Computed values

a free-standing (100) film of 6 cation layers cut from polar orthorhombic (Pca21) ZrO2, polar axis c, 1×2 cell, bare, doped with 1 Ge for Zr per 51 Å² cell, dopants in the outermost cation layer / LDA on r2SCAN+rVV10 geometries (remark: the same calculation in r2SCAN+rVV10 missed its lab check; includes the doped film's leaving its phase with the dopants in the middle) / segregation energy from the film's middle (negative if favorable) -0.044 eV per Ge